binary-encounter-Bethe (BEB) theory on Hartree-Fock orbitals with an ωB97M-V threshold predicts that gaseous GeCl3(NMe2) (name: trichloro(dimethylamino)germane) (remark: not checked against measurements) has a Maxwellian electron-impact ionization rate coefficient at Te = 2 eV of 3.2e-16 m³/s, a Maxwellian electron-impact ionization rate coefficient at Te = 3 eV of 2.9e-15 m³/s, a Maxwellian electron-impact ionization rate coefficient at Te = 5 eV of 2.1e-14 m³/s and a Maxwellian electron-impact ionization rate coefficient at Te = 10 eV of 1.2e-13 m³/s. binary-encounter-Bethe (BEB) theory on Hartree-Fock orbitals with an ωB97M-V threshold predicts that gaseous B(vinyl)Cl2 (name: dichloro(vinyl)borane) (remark: not checked against measurements) has a Maxwellian electron-impact ionization rate coefficient at Te = 2 eV of 1.8e-16 m³/s, a Maxwellian electron-impact ionization rate coefficient at Te = 3 eV of 1.8e-15 m³/s, a Maxwellian electron-impact ionization rate coefficient at Te = 5 eV of 1.4e-14 m³/s and a Maxwellian electron-impact ionization rate coefficient at Te = 10 eV of 7.9e-14 m³/s. binary-encounter-Bethe (BEB) theory on Hartree-Fock orbitals with an ωB97M-V threshold gives gaseous (CH2SiH2)2 (name: 1,3-disilacyclobutane) (remark: not checked against measurements) a Maxwellian electron-impact ionization rate coefficient at Te = 2 eV of 3.1e-16 m³/s, a Maxwellian electron-impact ionization rate coefficient at Te = 3 eV of 2.7e-15 m³/s, a Maxwellian electron-impact ionization rate coefficient at Te = 5 eV of 1.8e-14 m³/s and a Maxwellian electron-impact ionization rate coefficient at Te = 10 eV of 9.5e-14 m³/s. binary-encounter-Bethe (BEB) theory on Hartree-Fock orbitals with an ωB97M-V threshold predicts that gaseous GaCl3(PH3) (name: trichloro(phosphine)gallium) (remark: not checked against measurements) has a Maxwellian electron-impact ionization rate coefficient at Te = 2 eV of 2.6e-16 m³/s, a Maxwellian electron-impact ionization rate coefficient at Te = 3 eV of 2.7e-15 m³/s, a Maxwellian electron-impact ionization rate coefficient at Te = 5 eV of 2e-14 m³/s and a Maxwellian electron-impact ionization rate coefficient at Te = 10 eV of 1.1e-13 m³/s.